Calculated properties

r²SCAN gives C replacing As ($\mathrm{C_{As}}$) in zinc-blende gallium arsenide (charge state -1) an off-centre shift of carbon relative to the lattice site of 0.00 Å.